DFT results

- In<sub>4</sub>Sb<sub>3</sub>As [No. 215], neutral Sb-on-As antisite (Sb<sub>As</sub>), periodic cell with 32 atoms: PBE mean radial displacement of the defect's first coordination shell (positive outward) 0.143 angstrom, maximum displacement of a host atom from its unrelaxed position 0.143 angstrom
- Nb<sub>2</sub>VTiN<sub>4</sub> [No. 164], neutral Nb-on-vanadium antisite (Nb<sub>V</sub>), periodic cell with 32 atoms: PBEsol mean radial displacement of the defect's first coordination shell (positive outward) 0.056 angstrom, maximum displacement of a host atom from its unrelaxed position 0.060 angstrom
- Ta<sub>6</sub>CN<sub>2</sub> [No. 149], neutral vacant N site (Va<sub>N</sub>) (site 2 of 2), periodic cell with 27 atoms: LDA mean radial displacement of the defect's first coordination shell (positive outward) 0.011 angstrom, maximum displacement of a host atom from its unrelaxed position 0.036 angstrom
- InAlBAs3 [P3m1], neutral As-on-In antisite, 24-atom cell: PBE mean radial displacement of the defect's first coordination shell (positive outward) 0.020 angstrom, maximum displacement of a host atom from its unrelaxed position 0.051 angstrom
- MnFePtNi [No. 99], neutral vacant Ni site (Va<sub>Ni</sub>), periodic cell with 32 atoms: PBEsol mean radial displacement of the defect's first coordination shell (positive outward) -0.021 angstrom, maximum displacement of a host atom from its unrelaxed position 0.103 angstrom
- PdSeS [No. 14], neutral vacant Pd site (Va<sub>Pd</sub>) (site 2 of 2), periodic cell with 24 atoms: rev-vdW-DF2 mean radial displacement of the defect's first coordination shell (positive outward) 0.046 angstrom, maximum displacement of a host atom from its unrelaxed position 0.180 angstrom
- LiHg [No. 166], neutral vacant Li site (Va<sub>Li</sub>), periodic cell with 32 atoms: PBEsol mean radial displacement of the defect's first coordination shell (positive outward) -0.039 angstrom, maximum displacement of a host atom from its unrelaxed position 0.057 angstrom
- WMoS<sub>2</sub>Te<sub>2</sub> [No. 187], neutral vacant S site (Va<sub>S</sub>), periodic cell with 24 atoms: rev-vdW-DF2 mean radial displacement of the defect's first coordination shell (positive outward) 0.029 angstrom, maximum displacement of a host atom from its unrelaxed position 0.091 angstrom
- tetragonal strontium magnesium tungstate, neutral vacant Mg site (Va<sub>Mg</sub>), periodic cell with 40 atoms: r²SCAN mean radial displacement of the defect's first coordination shell (positive outward) 0.063 angstrom, maximum displacement of a host atom from its unrelaxed position 0.123 angstrom
- ScInAl<sub>2</sub>N<sub>4</sub> [No. 10], neutral Al-on-In antisite (Al<sub>In</sub>), periodic cell with 32 atoms: PBE mean radial displacement of the defect's first coordination shell (positive outward) -0.136 angstrom, maximum displacement of a host atom from its unrelaxed position 0.159 angstrom
- θ-aluminum(III) oxide [No. 12], neutral vacant O site (Va<sub>O</sub>) (site 3 of 3), periodic cell with 30 atoms: PBE mean radial displacement of the defect's first coordination shell (positive outward) -0.027 angstrom, maximum displacement of a host atom from its unrelaxed position 0.198 angstrom
- cobalt blue (CoAl<sub>2</sub>O<sub>4</sub>), neutral Co-on-Al antisite (Co<sub>Al</sub>), periodic cell with 28 atoms: PBEsol mean radial displacement of the defect's first coordination shell (positive outward) 0.016 angstrom, maximum displacement of a host atom from its unrelaxed position 0.017 angstrom
- MgAl2 [I4/mmm], neutral Al-on-Mg antisite, 27-atom cell: r²SCAN mean radial displacement of the defect's first coordination shell (positive outward) -0.032 angstrom, maximum displacement of a host atom from its unrelaxed position 0.038 angstrom
- 1T-titanium disulphide [No. 164], neutral vacant Ti site (Va<sub>Ti</sub>), biaxial ε<sub>∥</sub> = +1.5% on (0001), 27 atoms/cell: PBE+D3(BJ) (remark: doubtful: the cell, or its vacuum, may be too small for this result) mean radial displacement of the defect's first coordination shell (positive outward) 0.053 angstrom, maximum displacement of a host atom from its unrelaxed position 0.602 angstrom
- Na<sub>6</sub>Cl<sub>5</sub>Br [No. 12], neutral Br-on-Cl antisite (Br<sub>Cl</sub>) (site 1 of 3), periodic cell with 36 atoms: PBEsol mean radial displacement of the defect's first coordination shell (positive outward) 0.070 angstrom, maximum displacement of a host atom from its unrelaxed position 0.074 angstrom
- InN (indium mononitride), neutral vacant In site (Va<sub>In</sub>), periodic cell with 36 atoms: PBE mean radial displacement of the defect's first coordination shell (positive outward) 0.248 angstrom, maximum displacement of a host atom from its unrelaxed position 0.310 angstrom